DFT results

Cs4RuO4 [I4/m] by PBEsol (remark: not the ground state) => electron band mass 4.43 m0